First-principles data

When a neutral C vacancy in Hf₄ZrCN₄ in I4mm (50-atom supercell, elemental reference states) is calculated with PBEsol, the E_form is 1.72 eV.
We ran r2SCAN on neutral antisite P on the S sublattice (next to 2 Cu and 2 Pt) in PtCuPS₂ in Cmc2₁ (30-atom supercell, elemental reference states) and found that its E_form is 0.99 eV.
When a neutral Nb vacancy in KAl₂NbO₆ in C2/c (40-atom supercell, elemental reference states) is calculated with r2SCAN, the E_form is 16.20 eV.
We ran r2SCAN+D3(BJ)-ATM on a neutral B vacancy in Mg₂Pt₆B in Fm3̄m (36-atom supercell, elemental reference states) and found that its E_form is 1.76 eV.
We ran r2SCAN+rVV10 on a neutral Se vacancy (site 2 of 7) in WMo₃SSe₇ in P3m1 (36-atom supercell, elemental reference states) and found that its E_form is 3.20 eV.
When the neutral Mo self-interstitial in Ti₇MoCN₃ in Cm (36-atom supercell, elemental reference states) is calculated with BEEF-vdW (remark: doubtful: it includes the strain energy of another functional's geometry), the E_form is 3.93 eV.
When neutral C at an interstitial site in LaRhPdSbAs in P4/nmm (30-atom supercell, elemental reference states) is calculated with r2SCAN, the E_form is 3.03 eV.
When neutral H at an interstitial site in MgZrGe₂O₇ in C2 (33-atom supercell, elemental reference states) is calculated with LDA (remark: doubtful: it includes the strain energy of another functional's geometry), the E_form is 2.28 eV.
We ran HSE06 on a neutral Sn vacancy in ordered Sn₀.₁₂₅Ge₀.₁₂₅Si₀.₇₅ in Pmm2 (32-atom supercell, elemental reference states) (remark: doubtful: it includes the strain energy of another functional's geometry) and found that its E_form is 2.98 eV.
When a neutral W-on-Ti antisite (site 2 of 4) in WTi8CrC10 in C2/m (40-atom cell, from the pure elements) is calculated with r2SCAN+rVV10 (remark: doubtful: it includes the strain energy of another functional's geometry), the E_form is 1.37 eV.
We ran PET-OMAD-S (machine-learned potential) on a neutral Pt vacancy in BaRhPt₂Ga₄ in R3̄m (32-atom supercell, elemental reference states) and found that its E_form is 1.87 eV.
We ran r2SCAN on a neutral Nb vacancy in NbFeCo₄ in F4̄3m (24-atom supercell, elemental reference states) and found that its E_form is 2.88 eV.
We ran PBEsol on the neutral Yb self-interstitial in half-Heusler YbPtSb (24-atom supercell, elemental reference states) and found that its E_form is -0.77 eV.
When neutral antisite Zr on the Ni sublattice in ScZrNi₂ in Fm3̄m (32-atom supercell, elemental reference states) is calculated with PBEsol (remark: doubtful), the E_form is 2.55 eV.
When a neutral C-on-B antisite in PuB2C in R-3m (24-atom cell, from the pure elements) is calculated with PBEsol, the E_form is 0.64 eV.
When a neutral Pd-on-Sc antisite in Sc2PdCu in Fm-3m (32-atom cell, from the pure elements) is calculated with r2SCAN, the E_form is 0.31 eV.